First-principles data

Formula	Space group	Method	Unscreened plasma energy of the conduction electrons [eV]	Smallest eigenvalue of the unscreened plasma frequency tensor [eV]	Lowest plasmon excitation energy [eV]	Q_LSP (−ε′/ε″) at 633 nm	Fraction of incident sunlight absorbed by an opaque specimen [%]	Luminous transmittance T_lum for a 10 nm thin film [%]
BaAu4Sn	C2/m, No. 12	DFT (r2SCAN)	3.40	3.11	9.61	0.52	38	31